First-principles data

HfSiO4 (Cmmm), at 6 GPa by DFT (PBE) → effective mass of electrons 0.53 m₀
Pb3HfZr2O9 (P4/mmm) by mBJ (remark: doubtful) → effective mass of electrons 0.35 m₀
ordered Ga0.625Al0.375Se (P3m1), -2% biaxial strain parallel to (0001) by PBEsol+D3(BJ) → effective mass of electrons 0.54 m₀
ordered Ge1.5Si1.5N4 (R-3m) by LAK → effective mass of electrons 0.34 m₀
Pb4ZnSe5 (I4/mmm) by DFT (PBEsol) (remark: doubtful: the gap is so narrow that the bands may be inverted) → effective mass of electrons 0.22 m₀
Cs4TlNbBr12 (R-3m) by DFT-LDA (remark: doubtful) → effective mass of electrons 2.12 m₀
Sb2O3 (Fd-3m), +1% biaxial strain in the (001) plane by r²SCAN+D4 → effective mass of electrons 0.58 m₀
SrZrO3 (R3m) by WC → effective mass of electrons 0.60 m₀
Li2InGaO4 (P2/m) by DFT (PBE) → effective mass of electrons 0.34 m₀
YAlO3 (R3m) by DFT (PBEsol) (remark: doubtful) → effective mass of electrons 0.71 m₀
WMo3S8 (Pmm2), +2.4% biaxial strain in the (001) plane, other dimensions held by GFN1-xTB (tight binding) (remark: doubtful: it relaxed to a cell whose proportions differ from the given one's by over 8%) → effective mass of electrons 0.81 m₀
ordered AlSe0.5S0.5 (P-6m2) by PBE+D3(BJ) → effective mass of electrons 0.68 m₀
Pb3ZrTi2O9 (Cmmm), external pressure of 2 GPa by DFT (PBEsol) → effective mass of electrons 0.68 m₀
TaNbO5 (C2/m) by r2SCAN meta-GGA (remark: doubtful) → effective mass of electrons 0.43 m₀
ScTaO4 (Pmn21) by r2SCAN meta-GGA → effective mass of electrons 0.91 m₀
MoSeTe, sheet, ε_biax = +1.2% in plane by DFT (PBE) → effective mass of electrons 0.55 m₀
TiSiO4 (P321) by DFT (PBE) → effective mass of electrons 2.18 m₀
LuZn3PAs2 (P-6m2), uniaxial [0001] strain of -1% by rev-vdW-DF2 → effective mass of electrons 0.08 m₀
ordered Al1.5Ga0.5Se3 (R3) by DFT (PBE) → effective mass of electrons 0.06 m₀
ordered AlP0.25As0.25Sb0.5 (P1) by DFT (PBE) → effective mass of electrons 0.15 m₀
ordered W0.25Mo0.75SSe (Cm), uniaxial [001] strain of +4.5% by PBE+D3(BJ) → effective mass of electrons 0.69 m₀
vacancy-ordered double perovskite Rb2SnCl6 (Fm-3m), -3% uniaxial strain along [110] by DFT (PBEsol) → effective mass of electrons 0.47 m₀
MgZn3Se4 (Pmm2) by PBE+D3(BJ) → effective mass of electrons 0.12 m₀
Mg2Cd3SeTe4 (Cm), +1.5% uniaxial strain along [010] by DFT (PBE) → effective mass of electrons 0.11 m₀